Computed values

Crystal	Space group	Case	Functional	Remark	Result	measured
SnGeO4	P21/m	-	DFT-LDA	-	mean atomic volume 11.7 Å³ per atom	-
L12 Fe3Ni	Pm-3m	-	AM05	-	density of states within about 0.2 eV of the Fermi energy 1.426 states/eV per atom; Fermi velocity averaged over the Fermi surface 2.495 10⁵ m/s; spin polarization near the Fermi level -9.43 %; largest single-site spin moment (m$_{max}$) 2.177 Bohr magnetons	-
TiSnSSe$_{3}$	Cm	nanosheet, 3 ML	optB86b-vdW	-	E$_{vac}$ − E$_{F}$ 5.88 eV	-
Ag$_{6}$InSn	P4/mmm	-	GGA-PBE	doubtful	density of states within about 0.4 eV of the Fermi energy 0.285 states/eV per atom	-
MgZnO2	Cm	-	GGA-PBE	-	E$_{mix}$ (ref. ZnO and MgO, both P63mc) -7.578 meV atom⁻¹	-
GeSiO$_{4}$	Pc	(010)-oriented surface, film 21.4 angstroms in thickness	WC	-	computed minimum vertical band gap 2.863 eV	-
Nb$_{3}$RuN$_{4}$	P3m1	Sn substituting for Nb (SnNb) (site 1 of 3), -0.75% equibiaxial strain parallel to (0001), Sn doping level 16.7%	GGA-PBEsol	-	unit cell dimension a 3.082 angstrom; unit cell dimension c 10.92 angstrom; average nearest-neighbor distance at the 6-coordinate dopant site 2.908 angstrom; per-atom volume change ΔV/V$_{0}$ 7.743 %	-
2H-MoTe2	P63/mmc	neutral Te vacancy, 24-atom cell, Mo-rich	MACE-MPA-0 (machine-learned potential)	doubtful: it includes the strain energy of another functional's geometry	E$_{form}$ 1.77 eV	-
GeSi$_{3}$	R3m	(11$\bar{2}$0)-oriented surface, 7.8 Å thick hydrogen-passivated film	PBE0@PBE	-	computed minimum vertical band gap 2.474 eV	-
InGa3As3Sb	Cm	(010) surface, 10.4 Å film	HSE06+D3(BJ)	-	electron affinity (EA) 3.96 eV	-
GaAlN2	P3m1	neutral N vacancy (next to 1 Al and 3 Ga), 36-atom cell	GGA-PBE	doubtful: the moment doesn't fit the electron count, so bands are partly filled on this k-mesh	total magnetization of the cell 0.554 Bohr magnetons; largest single-site spin moment (m$_{max}$) 0.059 Bohr magnetons	-
L12 MnNi3	Pm-3m	-	GGA-PBEsol	-	density of states within about 0.4 eV of the Fermi energy 1.061 states/eV per atom; spin polarization near the Fermi level 3.94 %; largest single-site spin moment (m$_{max}$) 3.119 Bohr magnetons	ordered moment 3.2 μB (for Mn, ordered alloy)